Within PBEsol ΔSCF on r2SCAN+rVV10 geometries, a surface Ga atom (bonded to 3 O, and to F of the adsorbate; 0.3 Å below the adsorbate-free surface's top heavy atom; one of 2 alike) beside reacted SiF4 (split into F3Si (on Ga and O) and F (on Ga)) on bare β-Ga2O3(010) (coverage 0.73 per nm²) (remark: its lab check passed, but had no case like this; the surface is metastable, as it has a lower form; other products may be lower) is found to have a Ga 2p3/2 binding energy shift relative to the substrate peak of 0.49 eV.
Within HSE06 ΔSCF on r2SCAN+rVV10 geometries, a surface Ga atom (bonded to 3 N, and to O of the adsorbate; level with the adsorbate-free surface's top heavy atom) beside intact adsorbed W(CO)6 on bare GaN(10-10) surface (coverage 1.01 per nm²) (remark: its lab check passed, but had no case like this; at best metastable, as a reacted form is lower) is found to have a Ga 2p3/2 binding energy shift relative to the substrate peak of 0.49 eV.